gaseous Nb(NtBu)H⁻ (quartet, anion of: (tert-butylimido)hydridoniobium) was studied in ωB97M-V//ωB97X-D3(BJ) (remark: the doublet is spin-contaminated, so the true gap may differ much; a ground state's spin is unsure), where its electronic spin-state splitting E<sub>doublet</sub> − E<sub>quartet</sub> equals 0.05 eV.

Within a collision-limit estimate on ωB97M(2)//PBE0-D3(BJ), the gas-phase reaction Se(OiPr)2 → Se(OiPr) + OiPr (remark: not checked against measurements) is found to have a maximum possible log10 k∞ at 200 °C, k∞ in s⁻¹ of -7.7, a maximum possible log10 k∞ at 300 °C, k∞ in s⁻¹ of -2.8 and a maximum possible log10 k∞ at 400 °C, k∞ in s⁻¹ of 0.7.

RuO4 adsorbed on (0001)-oriented β-Si<sub>3</sub>N<sub>4</sub> surface exposing 6.0 Si-H sites/nm² and 6.0 NH sites/nm² (1.50 nm² surface unit cell) was studied in rev-vdW-DF2//r2SCAN+rVV10 (remark: not checked against measurements; an electron probably moves on adsorption), where its adsorption energy for molecular (undissociated) adsorption, negative if favourable equals -0.46 eV.

An Al atom (bonded to 3 C, and to O of the surface) of intact adsorbed AlEt3 on (OH + H)/Si(100)-(2×1) (one pair per dimer, all OH on one side of the row) (at a coverage of 0.85/nm²) was studied in HSE06 ΔSCF on r2SCAN+rVV10 geometries (remark: not checked against measurements), where its shift in Al 2p3/2 binding energy from that of Al bonded to 3 C in triethylaluminium vapour equals -2.43 eV.